Simulation summary

* amorphous hydrogenated silicon with 10 at.% hydrogen content (simulated as H12Si108), reaction Si-Si + HF → Si-F + H-Si of one molecule with one Si-Si bond, at one 2.43 Å bond picked for a low product, with the attacked Si bonded to 4 Si, and the leaving Si to 4 Si at angles of 62°, 91° and 119° to the bond: PBE0-D3(BJ) on r2SCAN+rVV10 geometries (remark: barely checked against measurements; a learned potential made the glass; other bonds change too; probably about 0.2 eV too low, to judge by coupled cluster on molecules; the highest of 2 saddles) activation energy relative to the molecule's lowest-energy state next to the bond 0.37 eV